Formula, Space group, Case, Method, Shortest Si–Sb bond length at peak stress among bonds present in the unstrained crystal [Å], Length of the longest original Si–Sb bond at the stress maximum [Å], Minimum Si–Si distance at maximum stress among atoms that are neighbors in the unstrained crystal [Å], d_max(Si–Si) at peak stress over the neighbour pairs of the undeformed lattice [Å]
silicon, Fd-3m, "ordered alloy with Sb substituting for 1 of 16 Si atoms, Si15Sb (F-43m), uncharged cell, pure shear stress on (111) along [11-2], other stresses zero", r2SCAN meta-GGA, 2.57, 2.68, 2.33, 2.48